Within DFT (PBE), SiGe (space group C2/c) is found to have a hole effective mass (harmonic mean over directions) of 0.138 m_0. Within r2SCAN meta-GGA, the niobium vanadium nitride Nb2VN3 (space group P-6m2) is found to have a density of states within about 0.4 eV of the Fermi energy of 0.171 states/eV per atom. Experiment gives unstrained ZnS (β, zincblende, F-43m) a band gap of 3.84 eV. the zinc sulfide ZnS (space group P3m1) (+2.4% uniaxial strain along [1-100], other dimensions held) was studied in r2SCAN meta-GGA, where its calculated lowest direct band-gap energy E_dir equals 2.579 eV. the titanium vanadium niobium oxide TiV2NbO8 (space group Cmmm) (-1.2% biaxial strain in the (100) plane) was studied in r2SCAN meta-GGA, where its density of states within about 0.4 eV of the Fermi energy equals 0.290 states/eV per atom, its spin polarisation of the electronic states near the Fermi level equals 98.23 %, its highest spin moment of any atom equals 1.128 μ_B, its ΔE vs. the undeformed cell equals 5.999 meV per atom and its mean in-plane stress σ∥ (positive = tensile) equals -7.831 GPa.